## monoclinic HfO₂, F replacing O (FO), 4e site (0.43, 0.17, 0.66)
r2SCAN with HSE06 band edges results
number of singly occupied orbitals in the +1 charge state: 0.00
number of singly occupied orbitals in the 0 charge state: 1
number of singly occupied orbitals in the -1 charge state: 0.00

## orthorhombic Zn₃WN₄ in #31, interstitial W (Wᵢ)
r2SCAN with HSE06 band edges results
number of singly occupied orbitals in the -1 charge state: 1
number of singly occupied orbitals in the -2 charge state: 0.00

## Cu2BeSiTe4 in I-42m, Te vacancy
r2SCAN+rVV10 with HSE06 band edges results
number of singly occupied orbitals in the 0 charge state: 0.00
number of singly occupied orbitals in the -1 charge state: 1
number of singly occupied orbitals in the -2 charge state: 0.00

## tetragonal Ag₂MgGeS₄ in #82, Ge on the Mg site (GeMg)
r2SCAN with HSE06 band edges results
remark: further charges may be stable
number of singly occupied orbitals in the +2 charge state: 0.00
number of singly occupied orbitals in the +1 charge state: 1
number of singly occupied orbitals in the 0 charge state: 0.00